3C-SiC [F-43m], iron atom occupying a carbon lattice site (FeC), within the RTA at T = 300 K, neutral vacancy-interstitial-type complex with iron off-center, concentration 1x10^20 cm^-3; HSE06 (partly with r2SCAN force constants) + T-matrix and Boltzmann transport (remark: the same calculation in r2SCAN missed its lab check; may not be converged in the phonon mesh; from a small supercell, whose images affect the defect strongly); 50% accumulation frequency of the lattice thermal conductivity: 1.9 THz; Λph at 50% cumulative κph: 3200 nm